First-principles data

| Formula | Space group | System | Method | Remark | Result |
|---|---|---|---|---|---|
| Ag8 Cu4 La1 | C2/m, no. 12 | - | vdW-DF-C09 | - | density of states within about 0.4 eV of the Fermi level 0.356 states/eV per atom |
| ordered Cs1.5K0.5H2SSe | P1, no. 1 | - | r2SCAN+D3(BJ) | doubtful: it includes the strain energy of another functional's geometry | energy of mixing from Cs2H2SSe and K2H2SSe in the P-1 structure 13.33 meV/atom |
| Ba2 Cu1 O4 | I4/mmm, no. 139 | Ag substitutional on Cu, site fraction 1/5 | PBEsol+DMFT | - | largest lasting moment of a d shell in the paramagnet 0.034 μB; largest instantaneous moment of a d shell 0.880 μB |
| Cu2 Sn1 Zr1 | P6_3/mmc, no. 194 | neutral vacancy on the Sn sublattice, 32 atoms/cell | DFT-PBEsol | - | density of states within about 0.4 eV of the Fermi level 0.291 states/eV per atom |
| (100)-oriented Al1 Ga2 N2 P1 surface | Imm2, no. 44 | 5.1 Å thick | HISS | doubtful: it includes the strain energy of another functional's geometry | surface energy 1.3 J/m2 |
| Mo5 Ta1 Ti1 W1 | P4_2/mmc, no. 131 | - | MS1 | - | density of states within about 0.4 eV of the Fermi level 0.634 states/eV per atom |
| Al2 As1 In1 P2 | P6_3mc, no. 186 | - | DFT-HSE06 | - | mean electron mass 0.37 m_e |
| Mg3LaRh8 | Cm | - | HISS | - | density of states within about 0.4 eV of the Fermi level 0.515 states/eV per atom |
| CdHg5Se2Te4 | Cm | neutral Hg-on-Se antisite (next to 4 Hg), 36-atom cell, from the pure elements | DFT-r2SCAN | doubtful: it includes the strain energy of another functional's geometry | defect formation energy 2.0 eV |
| (11-20)-oriented Al4 Pt1 Ru3 surface | R-3m, no. 166 | 10.5 Å thick | DFT-r2SCAN | - | surface energy 2.4 J/m2 |
| (110)-oriented Pt8 V1 surface | I4/mmm, no. 139 | 17.6 Å thick | WC | - | work function 5.3 eV |
| InGa3Al6As6Sb4 | C2 | - | DFT-r2SCAN | - | mean electron mass 0.11 m_e |
| Ni2 P3 V1 | Pmc2_1, no. 26 | - | DFT-PBEsol | - | calculated band gap 0.0 eV |
| Al2 Ga3 N2 P3 | I-4m2, no. 119 | - | DFT-r2SCAN | - | lattice constant a 3.587 Å; lattice constant c 24.94 Å; density 3.976 g/cm³; mean distance to the nearest neighbour 2.133 Å; mean distance from N to its 4 nearest neighbours 2.036 Å |
| Zr2V3W | R-3m | - | MACE-MPA-0 (machine-learned potential) | - | energy of formation 0.0 eV/atom |
| S3 Sc4 Si1 | I4/mmm, no. 139 | P substitutional on S (site 1 of 2), site fraction 1/12 | r2SCAN+SOC | - | density of states within about 0.4 eV of the Fermi level 0.338 states/eV per atom |
| Fe1 Ni3 P2 | C2/c, no. 15 | - | SevenNet-0 (machine-learned potential) | - | lowest optical phonon at the zone centre (negative if imaginary) 45.89 cm⁻¹ |
| InGaSb2 | I-42d | (110) surface, 11.2 Å film | DFT-r2SCAN | - | electron affinity 3.9 eV |
| C6 Hf2 Ta3 V1 | P3m1, no. 156 | Ti substitutional on Hf (site 2 of 2), site fraction 1/8 | PET-MAD-S 1.6 (machine-learned potential) | - | substitution energy 0.1 eV |
| Ag4 Cu4 Pt1 | I4/mmm, no. 139 | - | MACE-MPA-0 (machine-learned potential) | - | shear modulus (Hill average) 33.11 GPa; Young's modulus (Hill average) 90.01 GPa; elastic constant C11 159.0 GPa; elastic constant C12 72.14 GPa; elastic constant C13 95.87 GPa; elastic constant C33 117.4 GPa |
| Al3 V2 | P4_132, no. 213 | - | DFT-PBEsol | - | bulk modulus 131 GPa |
| Co7 Ge3 Si3 Ti4 | R3m, no. 160 | Au substitutional on Co (12-fold site), site fraction 1/14 | PET-OMat-S (machine-learned potential) | - | substitution energy 1.4 eV |
| Cr3 P3 Ta1 Ti2 | Amm2, no. 38 | - | DFT-r2SCAN | - | volume 13 Å³/atom |
| Cl1 H2 Hg1 N1 | Pmma, no. 51 | neutral native N interstitial, 40 atoms/cell | HISS | doubtful | calculated widest gap near the Fermi level 3.323 eV |